Compound & Space group & System & Theory & Remark & Result \\
\hline
Y2Co2CIn2 & C2/m & P = 5 GPa & DFT-r2SCAN & - & lattice constant a 11.10 angstrom; lattice constant b 3.844 angstrom; length of lattice vector c 7.285 angstrom; density ρ 7.170 g/cc; average nearest-neighbor distance 2.194 angstrom; shortest bond length from Co to its first coordination sphere 1.752 angstrom \\
PbHgAg2S2Te2 & C2 & - & MACE-MPA-0 (machine-learned potential) & - & average volume per atom 30.7 Å3/atom \\
AuPd6Fe2 & Fmmm & ↑↓↑↓ spin stacking of (010) planes & DFT-r2SCAN & - & average DOS within approximately ±0.4 eV of the Fermi level 0.686 states/eV per atom; largest atomic spin magnetic moment 3.339 μ_B \\
YTi2Ru3 & P4/mmm & - & DFT-PBEsol & - & average volume per atom 15.6 Å3/atom \\
Cr2Lu2C3 & C2/m & biaxially strained by +0.8% in the (100) plane & DFT-r2SCAN & - & lattice constant a 10.37 angstrom; lattice constant b 3.296 angstrom; length of lattice vector c 5.480 angstrom; density ρ 9.081 g/cc; average nearest-neighbor distance 2.050 angstrom; shortest bond length from Lu to its first coordination sphere 2.380 angstrom \\
TaHf2S5Te & Cm & - & TM & - & average DOS within approximately ±0.2 eV of the Fermi level 0.336 states/eV per atom \\
Mn5Pb3S8 & P3m1 & - & DFT-HSE06 & not the ground state & total magnetic moment per atom 1.56 Bohr magnetons per atom \\
B5PN2Sb2 & Imm2 & - & DFT-HSE06 & doubtful: it includes the strain energy of another functional's geometry & E_f 0.47 eV per atom \\
ordered InSb0.5As0.5 & P-6m2 & P = 3 GPa & DFT-r2SCAN & - & average volume per atom 24.8 Å3/atom \\
V5Nb & P-3m1 & +2% uniaxial deformation along [0001] & rSCAN & - & average DOS within approximately ±0.2 eV of the Fermi level 1.639 states/eV per atom \\
Al2In2PbSrTe8 & P422 & - & OFR2 & - & E_f -0.66 eV per atom \\
C6H22Br4N2Sn & P-1 & P = 4 GPa & DFT-r2SCAN & - & reciprocal of the direction-averaged inverse hole effective mass 2.151 m0 \\
Mo3Ru3AgAl & Pmm2 & - & AM05 & - & average DOS within approximately ±0.2 eV of the Fermi level 0.968 states/eV per atom \\
Na2Co2O3F2 & C2 & - & PBE+U & - & largest atomic spin magnetic moment 2.930 μ_B \\
MnLiSb & P4/nmm & - & WC & not the ground state; doubtful: it includes the strain energy of another functional's geometry & E_f -0.01 eV per atom \\
Lu2O & P-3m1 & - & r2SCAN+rVV10 & doubtful: it includes the strain energy of another functional's geometry & E_f -2.01 eV per atom \\